Simulation summary

LDA gives Na at the Cr position (Na_Cr) in C15 NbCr2 (1 out of 16) an electronic density of states near the Fermi level (within about 0.4 eV) of 0.990 states/eV per atom.

r²SCAN gives S at the Se position (S_Se) (site 2 of 3) in TiMoSe3Te (space group P3m1) (1 out of 12) an electronic density of states near the Fermi level (within about 0.4 eV) of 0.334 states/eV per atom.

vdW-DF2 gives In at the Mg position (In_Mg) in intermetallic Ca2MgPt4Al3 (space group P-4m2) (1 out of 4) an electronic density of states near the Fermi level (within about 0.4 eV) of 0.492 states/eV per atom.

rVV10 predicts that tantalum diselenide (space group R-3m) has an electronic density of states near the Fermi level (within about 0.4 eV) of 0.515 states/eV per atom, a GH of 20.33 GPa, a Young's modulus (Voigt–Reuss–Hill average) of 52.23 GPa, a C11 of 117.3 GPa, a C12 of 22.46 GPa and a C13 of 14.18 GPa.

r²SCAN gives Sc at the Hf position (Sc_Hf) in hafnium zirconium titanium nitride (Hf2Zr3TiN6) (space group C2/m) (1 out of 6) an electronic density of states near the Fermi level (within about 0.4 eV) of 0.355 states/eV per atom.

PBEsol predicts that Y at the Ti position (Y_Ti) in intermetallic Ti3Ni4 (space group R-3) (1 out of 12) has an electronic density of states near the Fermi level (within about 0.4 eV) of 0.843 states/eV per atom.

HSE06 gives a neutral C interstitial in Ta2Mo3CrC6 (space group P3m1) (48-atom cell) an electronic density of states near the Fermi level (within about 0.4 eV) of 0.271 states/eV per atom.

HSEsol gives scandium palladium oxide (Sc3PdO) (space group Cmcm) an electronic density of states near the Fermi level (within about 0.4 eV) of 0.561 states/eV per atom.

r²SCAN predicts that Ni at the Cr position (Ni_Cr) in intermetallic WCr2 (space group Fd-3m) (1 out of 16) has an electronic density of states near the Fermi level (within about 0.4 eV) of 1.123 states/eV per atom.

PBEsol predicts that a neutral Fe vacancy in MgFe2 (space group Fd-3m) (24-atom cell) has an electronic density of states near the Fermi level (within about 0.4 eV) of 1.007 states/eV per atom, a spin polarisation near the Fermi level of -22.83 % and a maximum local spin moment of 1.850 μB.

r²SCAN+SOC gives a neutral vanadium-on-Nb antisite defect (site 1 of 2) in tantalum niobium vanadium carbide (Ta4Nb3VC8) (space group P2/m) (32-site supercell) an electronic density of states near the Fermi level (within about 0.4 eV) of 0.379 states/eV per atom.

r²SCAN gives intermetallic MgPd2Al2 (space group P-1) an electronic density of states near the Fermi level (within about 0.4 eV) of 0.345 states/eV per atom.

r²SCAN predicts that Ag at the Cu position (Ag_Cu) (site 2 of 2) in intermetallic Cu3Zn (space group I4/mmm) (1 out of 24) has an electronic density of states near the Fermi level (within about 0.4 eV) of 0.264 states/eV per atom.

N12 gives Nb at the Zr position (Nb_Zr) in intermetallic YZrMo4 (space group F-43m) (1 out of 4) an electronic density of states near the Fermi level (within about 0.4 eV) of 0.838 states/eV per atom.

OFR2 gives a neutral C interstitial in Rh3IrGe4 (space group Pm) (32-atom cell) an electronic density of states near the Fermi level (within about 0.4 eV) of 0.295 states/eV per atom.

OFR2 gives a neutral Ti-on-Ta antisite defect (Ti_Ta) (site 1 of 2) in intermetallic Ti3Ta2Ru4Co (space group P4mm) (40-site supercell) an electronic density of states near the Fermi level (within about 0.4 eV) of 0.858 states/eV per atom.

optB88-vdW gives a neutral Zn vacancy (site 3 of 3) in Y2AgZn4Al3 (space group P-4m2) (30-atom cell) an electronic density of states near the Fermi level (within about 0.4 eV) of 0.478 states/eV per atom.

HSE03 gives a neutral Bi vacancy (5-fold site) in RhPt2Bi4 (space group C2/m) (28-atom cell) an electronic density of states near the Fermi level (within about 0.4 eV) of 0.434 states/eV per atom.

HSE06 predicts that a neutral Pd vacancy (V_Pd) in yttrium palladium sulfide (Y4PdS2) (space group Cmcm) (28-site supercell) has an electronic density of states near the Fermi level (within about 0.4 eV) of 0.559 states/eV per atom.

HISS gives Ag at the Mg position (Ag_Mg) in intermetallic Mg2PdBi (space group P4/mmm) (1 out of 16) an electronic density of states near the Fermi level (within about 0.4 eV) of 0.282 states/eV per atom.

PBEsol predicts that ordered Sn0.4Si0.2Ge0.4 (space group Cm) has an electronic density of states near the Fermi level (within about 0.4 eV) of 0.103 states/eV per atom, a GH of 34.36 GPa, a Young's modulus (Voigt–Reuss–Hill average) of 85.84 GPa, a νH of 0.249 and an empirically estimated Vickers hardness of 5.189 GPa.

r²SCAN predicts that intermetallic Fe3Pt (space group Pm-3n) has an electronic density of states near the Fermi level (within about 0.4 eV) of 0.500 states/eV per atom, a spin polarisation near the Fermi level of -46.81 % and a maximum local spin moment of 3.078 μB. Experimentally, Fe3Pt (ordered fcc, Pm-3m) has an ordered moment of 2.7 μB (for Fe).

r²SCAN+SOC gives intermetallic Ti3Sn (space group Pm-3m) an electronic density of states near the Fermi level (within about 0.4 eV) of 1.343 states/eV per atom.

r²SCAN gives barium titanium oxide (Ba3Ti2O6) (space group I4/mmm) an electronic density of states near the Fermi level (within about 0.4 eV) of 0.407 states/eV per atom.

SOGGA predicts that Mg3RuPd2In2Ge (space group Amm2) has an electronic density of states near the Fermi level (within about 0.4 eV) of 0.392 states/eV per atom and an enthalpy of mixing ΔH_mix from the P-62m end members Mg3RuPd2Ge3 and Mg3RuPd2In3 of -12.08 meV/atom.

WC gives titanium niobium aluminum nitride (TiNbAlN) (space group P-6m2) an electronic density of states near the Fermi level (within about 0.4 eV) of 0.452 states/eV per atom.

GFN1-xTB (tight binding) gives a neutral Mo vacancy (V_Mo) (site 1 of 2) in titanium molybdenum selenide (TiMo2Se6) (space group P3m1) (36-site supercell) (remark: doubtful: it relaxed to a cell whose proportions differ from the given one's by over 8%) an electronic density of states near the Fermi level (within about 0.4 eV) of 0.709 states/eV per atom.

PBEsol predicts that Sn at the Si position (Sn_Si) (9-fold site) in barium rhodium silicide (BaRh6Si4) (space group P-6m2) (25% Sn-doped) has an electronic density of states near the Fermi level (within about 0.4 eV) of 0.390 states/eV per atom.

r²SCAN+D3(BJ) gives K at the Ba position (K_Ba) (5-fold site) in intermetallic Ba5Al6 (space group P-6m2) (1 out of 15) an electronic density of states near the Fermi level (within about 0.4 eV) of 0.617 states/eV per atom.

rev-vdW-DF2 predicts that Ag4Al3 (space group R3) has an electronic density of states near the Fermi level (within about 0.4 eV) of 0.320 states/eV per atom.

BEEF-vdW predicts that zirconium tantalum tungsten carbide (ZrTa2WC4) (space group C2/m) has an electronic density of states near the Fermi level (within about 0.4 eV) of 0.366 states/eV per atom.

r²SCAN+SOC gives tungsten molybdenum carbide (WMo2C3) (space group P-62m) an electronic density of states near the Fermi level (within about 0.4 eV) of 0.196 states/eV per atom.